Calculated properties

Within r2SCAN+D3, SrCl2·2H2O (C2/c, monoclinic) is found to have a net spin moment of 0.0 μB/atom. Na3Cr2H9 (R3m, rhombohedral) was studied in DFT-r2SCAN, where its net spin moment equals 0.0 μB/atom. ordered Cs0.5Na0.5Cl (Fm-3m, cubic) was studied in r2SCAN+rVV10, where its net spin moment equals 0.0 μB/atom. Within DFT-r2SCAN, Ti2Fe3Si (R-3m) is found to have a net spin moment of 0.7 μB/atom. Within DFT-PBE, Sc3SnB4 (P-6m2, hexagonal) is found to have a net spin moment of 0.0 μB/atom. Within DFT-HSE06, ordered Mg1.5Zn1.5N2 (P3m1, trigonal) is found to have a net spin moment of 0.0 μB/atom. Within r2SCAN+rVV10, KIn2Br3 (Cmcm, orthorhombic) is found to have a net spin moment of 0.0 μB/atom. NaTa2BS2 (R3m, rhombohedral) was studied in DFT-r2SCAN, where its net spin moment equals 0.0 μB/atom. CsTl4I5 (P4/mmm, tetragonal) was studied in r2SCAN+rVV10, where its net spin moment equals 0.0 μB/atom. CsHgGaF6 (Pmmm) was studied in r2SCAN+rVV10, where its net spin moment equals 0.0 μB/atom. NiZnAs (F-43m, cubic) was studied in DFT-r2SCAN, where its net spin moment equals 0.0 μB/atom. CsK4I5 (Pmma) was studied in DFT-r2SCAN, where its net spin moment equals 0.0 μB/atom. Within r2SCAN+rVV10, HgTe (F-43m) is found to have a net spin moment of 0.0 μB/atom. Within r2SCAN+rVV10, ZrS4 (Cmmm, orthorhombic) is found to have a net spin moment of 0.0 μB/atom. Within r2SCAN+rVV10, Ge2SiO6 (C2/m, monoclinic) is found to have a net spin moment of 0.0 μB/atom. MgMn2P2 (P21/m) was studied in r2SCAN+rVV10, where its net spin moment equals 0.0 μB/atom. CsMoP2S7 (C2, monoclinic) was studied in DFT-r2SCAN, where its net spin moment equals 0.0 μB/atom. half-Heusler LaPtBi (F-43m, cubic) was studied in DFT-r2SCAN, where its net spin moment equals 0.0 μB/atom. Within r2SCAN+D4, BiBr3 (Cmcm, orthorhombic) is found to have a net spin moment of 0.0 μB/atom. cubic Laves phase YCo2 (Fd-3m, cubic) was studied in DFT-r2SCAN, where its net spin moment equals 0.7 μB/atom. Experiment gives YCo2 (amorphous) a saturation moment per atom of 1.07 μB (approximate, moment per Co atom). Within DFT-r2SCAN, MnCuAs (P-62m, hexagonal) is found to have a net spin moment of 0.0 μB/atom. CsKSe (Pnma, orthorhombic) was studied in DFT-HSE06, where its net spin moment equals 0.0 μB/atom. Within DFT-r2SCAN, Zr4TcB2As (I4/mcm) is found to have a net spin moment of 0.0 μB/atom. Within r2SCAN+rVV10, Cs6Fe4O9 (C2) is found to have a net spin moment of 0.0 μB/atom.